DFT results

Task: estimate the PBEsol+SOC result for L12 PtNi$_{3}$ ((111) plane strained biaxially by +2%, remaining dimensions unchanged).
Answer: calculated energy band gap 0.00 eV

Task: estimate the MACE-MPA-0 (machine-learned potential) result for Nb$_{3}$Mo$_{2}$WC$_{2}$N$_{4}$ (Cm, no. 8).
Answer: E$_{form}$ -0.49 eV per atom

Task: estimate the r2SCAN result for BaCrF$_{6}$ (R$\bar{3}$m, no. 166) (antiferromagnetic order between adjacent (10$\bar{1}$0) planes).
Answer: magnetization M 0.00 μB/atom

Task: estimate the HSE06 result for Sm$_{2}$CrMoO$_{8}$ (I$\bar{4}$m2, no. 119) (+1.5% axial strain in the [001] direction).
Answer: magnetization M 1.00 μB/atom

Task: estimate the HSE06 result for Y2CoCrO6 (R-3) (on the lattice of La2CoCrO6).
Answer: calculated energy band gap 3.40 eV

Task: estimate the r2SCAN result for V$_{8}$FeCoZn$_{2}$ (I4/mmm, no. 139) (remark: doubtful).
Answer: min. optical phonon freq. at Γ (imag. as negative) 80.70 cm^-1

Task: estimate the HSE06+D3 result for SiClF$_{3}$ (chlorotrifluorosilane) (Cmc2$_{1}$, no. 36) (pressure: 4 GPa).
Answer: calculated minimum direct band gap 8.211 eV

Task: estimate the HSE06 result for rocksalt scandium nitride.
Answer: unit-cell edge length a 4.489 Å, density 4.330 g/cm3, average nearest-neighbor distance 2.244 Å, shortest bond length from N to its first coordination sphere 2.244 Å and maximum distance from N to its first-shell neighbors 2.244 Å
When ScN (Fm-3m) is measured, a = 4.501 Å (rock-salt, relaxed) and the density is 4.21 g/cm³ (cubic, theoretical density).

Task: estimate the r2SCAN result for Sc$_{5}$P$_{4}$S (I4/mmm, no. 139).
Answer: DOS near E$_{F}$ (about ±0.2 eV) 0.190 states/eV per atom, Voigt–Reuss–Hill shear modulus 72.80 GPa, E$_{VRH}$ 176.9 GPa, single-crystal elastic constant C11 195.4 GPa, single-crystal elastic constant C12 77.40 GPa and single-crystal elastic constant C13 38.06 GPa

Task: estimate the vdW-DF-cx result for Pt$_{2}$Pd$_{3}$Ni$_{3}$ (Pmmm, no. 47) (keeping the Fe$_{2}$Pd$_{3}$Ni$_{3}$ lattice).
Answer: calculated energy band gap 0.00 eV

Q: What does r²SCAN+D3(BJ) give for WTa$_{2}$S$_{2}$Se$_{4}$ (Cm, no. 8)?
A: The E$_{form}$ is -0.95 eV per atom.

Task: estimate the DD-PBE0 result for CClN (I4mm, no. 107) (pressure: 2 GPa).
Answer: absorption edge at α = 10 μm⁻¹ 9.979 eV, reflectance at 589 nm 5.041 %, index of refraction at 589 nm 1.579, imaginary part of the refractive index at 589 nm 0.000, index of refraction at 193 nm 1.718 and imaginary part of the refractive index at 193 nm 0.000

Q: What does PBEsol give for ordered PdNiSn$_{0.5}$Ge$_{0.5}$ (C2/m, no. 12)?
A: The bulk elastic modulus is 163 GPa.

Q: What does r²SCAN+rVV10 give for MnCoNiAu$_{6}$ (Cm, no. 8)?
A: The magnetization M is 0.75 μB/atom.

Q: What does evGW0@r²SCAN give for Sn$_{4}$Se$_{3}$SC$_{4}$N$_{4}$F$_{4}$ (Pm, no. 6)?
A: The calculated energy band gap is 4.24 eV.

Q: What does PBEsol+DMFT give for CoNiAgAl$_{3}$ (I4/mmm, no. 139) (I4/mmm ordering, 80% unlike pairs)?
A: The largest screened d-shell local moment in the paramagnetic phase is 0.282 Bohr magnetons, the largest instantaneous d-shell moment m$_{inst}$ is 1.327 Bohr magnetons and the QP mass enhancement is 1.369.